harmonic transition-state theory on optB88-vdW//rev-vdW-DF2 run on reaction AlH(CH3)2Cl* + Ti(CH3)Cl2* → Ti(CH3)2Cl2* + AlH(CH3)Cl* on the Al-terminated Al3Ti(110) surface (remark: the same calculation in rev-vdW-DF2 missed its lab check on barriers) finished: log10 of the forward rate constant in s⁻¹ (200 °C, per site at unit coverages) = 6.7, log10 of the forward rate constant in s⁻¹ (300 °C, per site at unit coverages) = 7.7, log10 of the forward rate constant in s⁻¹ (400 °C, per site at unit coverages) = 8.4, log10 of the backward rate constant in s⁻¹ (300 °C, per site at unit coverages) = 5.0
DFT (r2SCAN) run on reduced-density amorphous InGaZnO4 (ρ = 4.75 g cm⁻³), O atom (bonded to 3 In; 2.94 Å from the defect) at an O vacancy holding two H (charge 0; as two H on metals; the missing O was bonded to 2 In, 1 Ga and 1 Zn; nearest metals In at 2.0 Å, Ga at 2.3 Å, In at 2.5 Å, Zn at 2.5 Å and Zn at 3.4 Å) (remark: such values missed their lab check; a learned potential made the glass) finished: quadrupole coupling C_Q of ¹⁷O = 5.52 MHz, field-gradient asymmetry η = 0.73
optB88-vdW//r²SCAN+rVV10 run on hydroxylated m-ZrO2(-111) with 4.5 × 10¹⁴ bridging OH/cm², reaction O-H* + Ru(EtCp)2 → O-Ru(EtCp)* + EtCpH (Ru(EtCp)2 = bis(ethylcyclopentadienyl)ruthenium) at a full inhibitor layer of (dimethylamino)trimethylsilane (bound by SiMe3(NMe2) + H* → SiC3H9* + C2H7N; 3.0 per nm²), less one molecule per cell,, 1.33 nm² surface unit cell (remark: not checked against measurements) finished: transition-state energy (relative to the separated reactants) = 1.79 eV, activation barrier (from the adsorbed state) = 2.99 eV, shift of the transition-state energy by the inhibitor (inhibited less uninhibited surface, each at its best site) = 1.26 eV, reaction energy (from the separated reactants to the adsorbed products) = 1.06 eV, reaction energy (from the separated reactants to the separated products) = 0.83 eV
r²SCAN ΔSCF run on amorphous indium gallium zinc oxide with an atomic ratio of In:Ga:Zn = 1:1:2, O atom (of a hydroxyl; neighbours Zn at 1.97 Å (which has 4 O), Zn at 2.05 Å (4 O), In at 2.31 Å (5 O); H at 0.986 Å; 0.99 Å from the defect) at interstitial H (charge -1; as a hydroxyl; nearest metals Zn at 2.4 Å, Zn at 2.4 Å, Zn at 2.5 Å, Ga at 2.8 Å and In at 3.0 Å) (remark: a learned potential made the glass; it may ionize in a larger cell; metals trap two of the electrons, and in HSE06 such forms are almost never as stable as charge +1; without the cell's charged background, about 0.2 eV higher per unit of positive charge) finished: core-level O 1s binding-energy shift (relative to its element's mean in the defect-free film) = 1.00 eV
transition-state theory on rev-vdW-DF2//r²SCAN+rVV10 run on bare Ru(0001) slab, tetraisopropoxohafnium adsorbed on a full inhibitor layer of aniline (bound by aniline → C6H6N* + ½ H2; 1.9 per nm²), 1.57 nm² surface unit cell (remark: not checked against measurements; with estimated vibrations) finished: Arrhenius activation energy of molecular desorption (250 °C) = 1.72 eV, log10 of the rate constant of molecular desorption in s⁻¹ (150 °C) = 1.1, log10 of the rate constant of molecular desorption in s⁻¹ (250 °C) = 5.0, log10 of the rate constant of molecular desorption in s⁻¹ (350 °C) = 7.6
RPBE run on hcp Ru(0001) / C11b MoSi2(110) junction, lowest layer listed first, 3 and 1 surface cells matched, strain within 1.9%, close-packed rows parallel (remark: the same calculation in r2SCAN missed its lab check; an idealized interface) finished: work of adhesion (between the lower Ru and the upper MoSi2) = 4.07 J/m²
B3LYP-D4/C-PCM run on the first transition state in the aqueous cleavage of the B-O bond of B(OH)2-OSi(OH)3 (a cluster model of borosilicate glass) by H3PO4, 2 further explicit waters, etchant at 1 mol/L, associative path; at this point: B-O forms finished: B-O distance (bond to the leaving group) = 1.409 Å, magnitude of the imaginary frequency = 203 cm-1, B-O distance (forming bond) = 1.947 Å, angle between the forming bond and the bond to the leaving group = 98 degrees
DFT (r2SCAN) run on β-Si3N4, V_N defect, N site (3 × Si, 1.73–1.74 Å), q = -3 (remark: such values missed their lab check) finished: initial-state N 1s binding-energy shift from the perfect crystal (mean over 2 atoms 2.8 Å from the defect's centre, the lower in value of 2 sorts there) = -2.08 eV, initial-state N 1s binding-energy shift from the perfect crystal (mean over 2 atoms 2.8 Å from the defect's centre, the higher in value of 2 sorts there) = -1.56 eV, initial-state N 1s binding-energy shift from the perfect crystal (mean over 3 atoms 2.9 Å from the defect's centre) = -2.06 eV, initial-state N 1s binding-energy shift from the perfect crystal (mean over 2 atoms 3.0 Å from the defect's centre) = -2.30 eV
PBEsol on r²SCAN+rVV10 geometries run on short-circuited IrAl(110)/Hf0.5Zr0.5O2(001)/IrAl(110) capacitor with a ferroelectric Pca2_1 film, film thickness 8 cation planes, chemically ordered alloy, CsCl-structured IrAl strained in-plane to match the film, atomically sharp interfaces, single-domain state, P measured from cubic fluorite (remark: not checked against measurements) finished: out-of-plane electric field in the film (negative if it opposes the polarization) = 0.0 MV/cm
r²SCAN-D4//ωB97X-D3(BJ) run on gas-phase dissociation IrCp(CNMe) → Ir(CNMe) + Cp, CNMe: methyl isocyanide (remark: not checked against measurements; a ground state's spin is unsure) finished: bond dissociation energy at 0 K = 3.17 eV
r²SCAN + Landauer transport run on fcc Ir(111) / D513 Ni2Al3(11-20) junction, written bottom/top, 11:2 surface unit cells matched, mismatch strain up to 2.6%, each crystal twisted by 2° from the previous one (close-packed rows) (remark: this method missed its lab check on sharp joins of pure metals; an idealized interface) finished: specific resistance = 1.49 fΩ m², mean electron reflection probability (incident from the lower Ir) = 80.4 %, mean electron reflection probability (incident from the upper Ni2Al3) = 31.8 %, Landauer conductance per area = 0.3775 ×10¹⁵ S/m²
PBEsol on rescaled r²SCAN geometries run on Al3Sc (Pm-3m), free-standing 1.68 nm diameter [111] nanowire, 92 atoms per repeat, as Al69Sc23, 300 K, current along the wire (remark: not checked against measurements; the k-mesh may miscount a channel) finished: ballistic conductance (Fermi level shifted by -0.2 eV) = 6.50 G₀, ballistic conductance (Fermi level shifted by -0.1 eV) = 5.88 G₀, ballistic conductance (Fermi level shifted by +0.1 eV) = 5.26 G₀, ballistic conductance (Fermi level shifted by +0.2 eV) = 5.62 G₀
a collision-limit estimate on ωB97M(2)//PBE0-D3(BJ) with Lindemann falloff run on the gas-phase reaction WO2I → WOI + O (remark: not checked against measurements) finished: log10 of an upper bound on the rate constant in s⁻¹ (300 °C, in 100 Pa of N2) = -48.6
BEEF-vdW on rescaled rev-vdW-DF2 geometries run on C in place of one Mo atom 0.7 Å below the Mo(111) surface, C relaxes off the site (remark: the same calculation in rev-vdW-DF2 missed its lab check on pure metals; a host atom moved far off its site; metastable, as a structure with a displaced host atom lies lower) finished: substitution energy (C taken from gaseous CH4 minus 2 H2, Mo returned to solid Mo) = 2.26 eV, segregation energy (from the like site 5.2 Å deep, negative if this site is favored) = -1.74 eV
RPBE on rescaled rev-vdW-DF2 geometries run on Al-terminated Al3Ta(110) slab with one Cl atom substituted for Al in its uppermost atomic plane, off-site relaxation of Cl (remark: the same calculation in rev-vdW-DF2 missed its lab check on pure metals) finished: substitution energy (Cl taken from gaseous HCl minus ½ H2, Al returned to solid Al) = 0.15 eV, segregation energy (from the like site 5.3 Å deep, negative if this site is favored) = -4.07 eV
PBE0-D3(BJ)//ωB97X-D3(BJ) run on reactant complex of the gas-phase reaction Si(CH3)3(NHSi(CH3)3) + Si(O)(OSiH3)2 → Si(CH3)3(NHSi(OSiH3)2(OSi(CH3)3)), singlet; second reactant: a molecular model of a silanone, which is an Si=O; surface modeled: silica (remark: not checked against measurements) finished: enthalpy at 298 K relative to the separated reactants = -155.6 kJ/mol
rev-vdW-DF2 run on single P-for-Ta substitution 4.2 Å under the terminating Si plane of TaSi2(10-12), off-site relaxation of P (remark: metastable, as a structure with a displaced host atom lies lower) finished: height of P above the clean surface's top atoms = -3.84 Å, displacement of P from the lattice site = 0.87 Å, distance from P to the nearest Si = 2.33 Å, distance from P to the nearest Ta = 2.59 Å, Bader charge of P = -0.91 e, largest displacement of a host atom = 0.37 Å
r²SCAN+rVV10 run on Cl/TiN(100) with 1.4 Cl atoms nm⁻² adsorbed on the originally clean surface, removal of one surface atom as TiCl(g), surface unit cell of 0.71 nm² (remark: not checked against measurements; an upper bound) finished: removal energy (at the easiest site found, with any ligands taken from the surface) = 7.82 eV
ωB97M-V//ωB97X-D3(BJ) run on gas-phase dissociative electron attachment e⁻ + NEt3 → NEt2 + C2H5⁻, parent molecule: triethylamine (remark: not checked against measurements) finished: thermochemical threshold energy at 0 K = 3.37 eV
DFT (r2SCAN) run on corundum (Al2O3), C_O defect, charge +2, C1 symmetry, local vibrational mode: the only one (remark: may lie within the host's longitudinal optical band) finished: share of the mode's kinetic energy (on the defect's C) = 0.65, share of the mode's kinetic energy (on an O 1.54 Å from the defect's C) = 0.09, share of the mode's kinetic energy (on an Al 2.01 Å from the defect's C) = 0.07, share of the mode's kinetic energy (on an O 1.60 Å from the defect's C) = 0.05, angle of the motion from the c axis (for the defect's C) = 27 degrees
r²SCAN+rVV10 run on one Au atom on a free-standing octahedral (1T) PtSe2 monolayer missing one Se atom from its upper face, landing site for approach from below finished: Bader charge of Au = 0.01 e, shortest Au-Se distance = 2.69 Å
HSE06 on r²SCAN geometries run on amorphous indium gallium zinc oxide with an atomic ratio of In:Ga:Zn = 4:2:3, O atom (bonded to 3 In and 1 Zn at 2.12 to 2.23 Å), no defects, quench #1 (remark: such values missed their lab check; a learned potential made the glass; the sign means little, as η is near 1) finished: quadrupole coupling C_Q of ¹⁷O = -2.16 MHz
LDA on r²SCAN+rVV10 geometries run on Ta in place of Al at the 180° domain wall on (10-10) in wurtzite AlN, the zigzag inversion boundary IDB*, charge +2, one defect per 93 Å² of wall, wall moving held flat (remark: not checked against measurements; uncorrected for its images' field, which can attract the wall) finished: barrier for the wall to step through the defect (easier direction) = 2.475 eV, barrier for the wall to step through the defect (harder direction) = 2.642 eV, highest overall climb for the wall to pass the defect (easier direction) = 3.092 eV, highest overall climb for the wall to pass the defect (harder direction) = 3.183 eV
r²SCAN + SOC + Boltzmann transport with a constant mean free path run on LuAg2 (I4/mmm), r2SCAN structure (remark: the same calculation in r2SCAN missed its lab check) finished: ordinary weak-field Hall coefficient at 295 K (negative if electron-like) (field along a) = -2.97 ×10⁻¹⁰ m³/C, ordinary weak-field Hall coefficient at 295 K (negative if electron-like) (field along c) = 3.16 ×10⁻¹⁰ m³/C, ordinary weak-field Hall coefficient at 295 K (negative if electron-like) (averaged over directions) = -0.926 ×10⁻¹⁰ m³/C